First-principles data

RPBE//r2SCAN+rVV10 predicts that the reaction O-H* + Si2Cl6 → O-Si(SiCl3)Cl2* + HCl (first ligand exchange; SiCl3 = trichlorosilyl) on OH-covered a-InGaZnO$_4$ with 6.9 OH nm⁻² (lateral cell area of 1.16 nm²) (remark: r2SCAN+rVV10 missed its lab check on barriers; a barrierless path may exist; one patch of a glass that a learned potential made) has an E$_{TS}$ relative to separated reactants of 0.55 eV and an E$_a$,rev (from adsorbed products) of 0.37 eV.